Simulation summary

- the gas-phase ligand exchange IrH2F4 + AlH3 → IrH3F3 + AlH2F: ωB97X-D3(BJ) length of the reacting Al–H bond in the second reactant 1.59 Å, Mayer bond index for the Al-H bond that reacts in the second reactant 0.95, Hirshfeld charge at the Al center of the second reactant 0.49 e